Calculated properties

LAK on r²SCAN geometries gives an In atom (bonded to 5 O; 3.88 Å from the defect) at an O vacancy (charge +2; the missing O was bonded to 1 Ga and 3 Zn; nearest metals Zn at 2.1 Å, Zn at 2.6 Å, Zn at 2.7 Å, Ga at 2.9 Å and In at 3.5 Å) in amorphous InGaZnO4 (remark: such values missed their lab check, which had only other elements; a learned potential made the glass) a nuclear quadrupole interaction constant C_Q(¹¹⁵In) of 267 MHz.
B3LYP-D4/C-PCM predicts that the fourth transition state in the aqueous cleavage of the Si-N bond of SiF3-N(SiH3)2 (a cluster model of silicon nitride) by HF2⁻ with NH4⁺ (3 further explicit waters, etchant at 1 mol/L, its parts already together, associative path; at this point: Si-N breaks) has a distance between the central Si and the leaving N of 3.239 angstrom and an absolute value of the imaginary frequency of 55 cm-1.